Computed values

r2SCAN predicts that Al$_2$ZrN$_3$ [#71] has a volume of 9.8 Å³/atom. r2SCAN+U gives NaLi$_2$Ni(CO$_3$)(PO$_4$) [#4] a volume of 10.4 Å³/atom. HSEsol predicts that Cs$_4$Sb$_2$I$_3$Cl$_9$ [#99] has a volume of 34.8 Å³/atom. r2SCAN+U predicts that Y3TiO6 [Cmmm] has a volume of 17.1 Å³/atom. PBEsol gives NaSr4LaTi4V2N12 [P4mm] a volume of 13.8 Å³/atom. r2SCAN+rVV10 gives Na2TiO2S [Cmcm] a volume of 16.4 Å³/atom. r2SCAN predicts that HfTa$_2$Sn$_3$ [#191] has a volume of 23.9 Å³/atom. r2SCAN+U gives CuCrTiO$_4$ [#12] a volume of 12.9 Å³/atom. r2SCAN+U predicts that AuV$_3$O$_6$ [#31] has a volume of 11.1 Å³/atom. r2SCAN predicts that MnHf$_2$MoN$_2$ [#99] has a volume of 12.6 Å³/atom. r2SCAN gives ZrCo$_3$Rh$_4$ [#139] a volume of 13.7 Å³/atom. r2SCAN predicts that Ti$_2$RhCu$_2$Ge$_2$Si$_2$ [#129] has a volume of 14.1 Å³/atom. r2SCAN gives Cu5AlO4 [P1] a volume of 10.6 Å³/atom. r2SCAN+rVV10 gives MnPo2 [P-3m1] a volume of 29.1 Å³/atom. PBEsol gives TiFe$_3$C [#221] a volume of 10.1 Å³/atom. r2SCAN predicts that AuTaO$_4$ [#57] has a volume of 12.8 Å³/atom. r2SCAN predicts that Ba$_2$AgAu$_6$ [#12] has a volume of 24.9 Å³/atom. HSE06 gives Co$_2$O(PO$_4$) [#15] a volume of 10.8 Å³/atom. r2SCAN predicts that La$_3$MoO$_6$ [#2] has a volume of 16.9 Å³/atom. r2SCAN predicts that Sr2CoSe4 [Pc] has a volume of 26.2 Å³/atom. r2SCAN gives MgTaO [#11] a volume of 12.4 Å³/atom. r2SCAN+U gives Fe$_3$AsO$_6$ [#8] a volume of 15.0 Å³/atom. HSE06 gives NiFe2O4 [C2/m] a volume of 10.3 Å³/atom. r2SCAN+rVV10 gives Nb2Ni3P4 [P-3m1] a volume of 13.8 Å³/atom. r2SCAN predicts that Ba2GeSiP4 [C2] has a volume of 26.3 Å³/atom. r2SCAN+rVV10 gives Bi$_2$HgSe$_4$ [#166] a volume of 27.3 Å³/atom. r2SCAN+rVV10 gives Rh$_2$RuTe$_6$ [#62] a volume of 23.6 Å³/atom. r2SCAN predicts that ZrNiAg$_2$ [#47] has a volume of 17.0 Å³/atom. r2SCAN+rVV10 predicts that KSbO$_2$ [#15] has a volume of 18.1 Å³/atom. r2SCAN+U gives Ni3Fe6TeO15 [R3c] a volume of 10.3 Å³/atom. r2SCAN gives Cs$_2$Hg$_3$Sn$_2$ [#199] a volume of 42.9 Å³/atom. r2SCAN+rVV10 gives Mg$_2$Si$_3$Te$_6$S$_2$ [#42] a volume of 34.0 Å³/atom.